HSE06 gives Si on Hf's site next to interstitial Cu in monoclinic HfO2 [P21/c] (charge +2, spin 1/2, about C1 symmetry, nucleus: O with 1 Si at 1.80 Å, 1 Cu at 1.96 Å and 2 Hf at 2.26 to 2.31 Å, 1.96 Å from the atom with the most spin) an isotropic ¹⁷O hyperfine coupling a of -41.9 MHz, an axial ¹⁷O hyperfine coupling b (A∥ = a + 2b) of -15.2 MHz, a quadrupole coupling eQVzz/h of ¹⁷O of 5.13 MHz, a field-gradient asymmetry η of 0.29, a net spin on the atom (in its Voronoi cell) of 0.081 electrons and a net s spin on the atom (in its PAW sphere) of 0.005 electrons.
r2SCAN gives zinc-blende SiC (3C, F-43m) with 6.25% O substitution on the Si sublattice (3.0×10²¹ dopants/cm³) (periodic array of neutral dopants, at the undoped r2SCAN lattice, site symmetry mm2, no spin-orbit coupling) (remark: not checked against measurements) a calculated mean energy of the second-lowest majority-spin impurity band in the gap (above the valence band edge) of 0.51 eV, a calculated bottom of the second-lowest majority-spin impurity band in the gap (above the valence band edge) of 0.36 eV, a calculated top of the second-lowest majority-spin impurity band in the gap (above the valence band edge) of 0.70 eV, a filling of the second-lowest majority-spin impurity band in the gap of 100 %, a share on O of the second-lowest majority-spin impurity band in the gap of 22 % and a share on O's neighbors of the second-lowest majority-spin impurity band in the gap of 44 %.
r2SCAN gives an O atom (bonded to 1 In and 2 Ga; 3.40 Å from the defect) at an O vacancy (charge +2; the missing O was bonded to 1 In and 2 Ga; nearest metals In at 2.4 Å, Ga at 2.5 Å, Ga at 2.6 Å, Ga at 2.8 Å and Ga at 3.2 Å) in indium gallium oxide (amorphous, 1 In per 2 Ga) (remark: not checked against measurements; a learned potential made the glass; includes a lasting rearrangement of the glass; without the cell's charged background, about 0.2 eV higher per unit of positive charge; with the core hole its sign may differ) an initial-state O 1s binding-energy shift (relative to its element's mean in the defect-free film) of -0.21 eV and an initial-state O 1s binding-energy shift (relative to the same atom without the defect) of 0.28 eV.
G0W0@ωB97X-D3(BJ)//ωB97X-D3(BJ) predicts that gaseous Rh(Me-amd) (name: (N,N'-dimethylacetamidinato)rhodium) (remark: not checked against measurements; a ground state's spin is unsure) has a binding energy of occupied level 13 (counted from the highest, with levels of like energy grouped) of 14.6 eV, a binding energy of occupied level 14 (counted from the highest, with levels of like energy grouped) of 15.4 eV, a binding energy of occupied level 15 (counted from the highest, with levels of like energy grouped) of 16.0 eV, a binding energy of occupied level 16 (counted from the highest, with levels of like energy grouped) of 16.1 eV, a binding energy of occupied level 17 (counted from the highest, with levels of like energy grouped) of 17.1 eV and a binding energy of occupied level 18 (counted from the highest, with levels of like energy grouped) of 21.0 eV.
r2SCAN with HSE06 band edges gives Sc on Ta's site in Ta3N5 [Cmcm] (on the 4c site with 6 N neighbours at a mean 2.08 Å) (remark: a lower state may be missing) a lowest stable charge of -2 e.
r2SCAN ΔSCF on r2SCAN+rVV10 geometries gives a C atom (in C5H7O2; bonded to 3 H and C; one of 2 alike) of reacted acetylacetone (enol) (split into C5H7O2 (on Al) and H (on O)) on bare α-Al2O3 (1-102) substrate (coverage 0.82 per nm²) (remark: not checked against measurements; other products may be lower) a core-level C 1s binding-energy shift (relative to C bonded to 3 H and C in gaseous Hacac, a mean over 2 such atoms) of -0.62 eV, an initial-state part of the C 1s shift (relative to C bonded to 3 H and C in gaseous Hacac, a mean over 2 such atoms) of 0.27 eV and a final-state (screening) part of the C 1s shift (relative to C bonded to 3 H and C in gaseous Hacac, a mean over 2 such atoms) of -0.89 eV.
harmonic transition-state theory on optB88-vdW//rev-vdW-DF2 gives SiH3OCH(CH3)2* → CH3CH(CH3)O* + SiH3* on the Si/Ti-terminated C54-TiSi2(131) surface, indexed with a < b < c (remark: the same calculation in rev-vdW-DF2 missed its lab check on barriers; no saddle, as the path falls straight to the products) a log10 of the forward rate constant in s⁻¹ (200 °C) of 13.0, a log10 of the forward rate constant in s⁻¹ (300 °C) of 13.1, a log10 of the forward rate constant in s⁻¹ (400 °C) of 13.1, a log10 of the backward rate constant in s⁻¹ (300 °C, per site at unit coverages) of 5.8 and a log10 of the reaction probability per collision from the gas (300 °C) of 0.0.
r2SCAN gives an O atom (bonded to 4 In; 3.34 Å from the defect) at interstitial H (charge +1; as a hydroxyl; nearest metals In at 2.5 Å, Ga at 2.6 Å, In at 2.6 Å, Ga at 2.8 Å and In at 2.8 Å) in indium gallium oxide (amorphous, 2 In per 1 Ga) (remark: such values missed their lab check; a learned potential made the glass) a quadrupole coupling C_Q of ¹⁷O of 2.72 MHz and a field-gradient asymmetry η of 0.18.